Simulation summary

epsilon-tellurium(IV) iodide, (001)-plane biaxial strain: +1.2%
functional: HSEsol
remark: doubtful: the step to a band edge, which was taken from another method's bands, may not hold here
calculated band gap: 2.5 eV

Hf6VSb2 [P-62m], +5.4% shear strain between [1-100] and [0001]
functional: BLYP
density of states within about 0.2 eV of the Fermi level: 0.809 states/eV per atom

trigonal InScAl2N4 [P3m1]
functional: DFT-PBEsol
hole mass (harmonic mean over directions): 0.578 m_e
shear modulus (Hill average): 63.15 GPa
Young's modulus (Hill average): 168.0 GPa
elastic constant C11: 266.8 GPa
elastic constant C12: 112.7 GPa

trigonal Hf2Zr2S7Se [P3m1], under uniaxial strain of -1% in the [0001] direction
functional: r2SCAN+D3(BJ)
mean electron mass: 0.70 m_e

hexagonal HfZrCu2Ga2 [P-6m2], ordered P-6m2 structure with 25% unlike-atom pairs
functional: HISS
calculated band gap: 0.0 eV

tetragonal Cr2Fe5Ni [I4/mmm]
functional: PET-OMat-S (machine-learned potential)
bulk modulus: 109 GPa

tetragonal BaCrS2 [P4/nmm]
functional: mBEEF
density of states within about 0.2 eV of the Fermi level: 0.140 states/eV per atom
spin polarisation near the Fermi level: 97.96 %
largest spin moment on one atom: 3.660 μB

Pt3S2Te2Se2, two-dimensional structure, biaxial in-plane strain ε = -1%
functional: DFT-r2SCAN
electron affinity: 4.4 eV